First-principles data

Compound & Case & Functional & Remark & Result \\
\hline
the aqueous oxidation of the In-N bond of In(OH)2(H2O)-NH2 (a cluster model of InN) by H2O2 & 3 further explicit waters, etchant at 1 mol/L, multistep oxidation & LC-ωPBE-D3(BJ)/SMD//B3LYP-D4 & this method missed its lab check; includes the metal's uptake of water; the metal may hold too few waters & ΔG of the reactant complex vs. separated reactants (25 °C) -3.8 kJ mol⁻¹; Gibbs energy of activation Δ‡G for TS1 measured from the isolated reactants (formation of the In-O bond, 25 °C) 34.1 kJ mol⁻¹; G(intermediate) − G(separated reactants) at 25 °C (bond intact, new non-aqua ligand on the metal) 0.1 kJ mol⁻¹; Gibbs energy of the second transition state relative to the separated reactants (In-O forms, N-O forms, In-N breaks and O-O breaks, 25 °C) 165.8 kJ/mol; ΔG of the product complex vs. separated reactants (25 °C) -82.7 kJ mol⁻¹ \\
aqueous [Fe(C2H3O2)(OH)(H2O)4]⁺ & octahedral, sextet, ligand bound by 1 carboxyl O; ligand, in any protonation state: acetate & ωB97M-V/SMD//B3LYP-D4 with no outer waters & - & q$_{IAO}$(Fe) 1.91 e; intrinsic atomic orbital charge on the acetate ligand -0.69 e; IAO charge per coordinated H2O (avg.) 0.09 e; hydroxide ligand IAO charge -0.58 e; IAO partial charge of the most positively charged hydrogen atom 0.443 e; spin population on Fe 4.32 \\